DFT results

compound	space group	theory	modulus of elasticity in shear [GPa]	elastic modulus [GPa]	Poisson's coefficient ν	mass per unit volume [g/cm³]	K [GPa]	universal anisotropy
K3Re2OBr10	I422	r2SCAN+rVV10	10.5	26.9	0.28	4.63	19.9	0.04
calcium zinc silicide (Ca3Zn3Si)	C2/m, #12	r²SCAN	26.3	66.3	0.26	3.52	45.7	0.23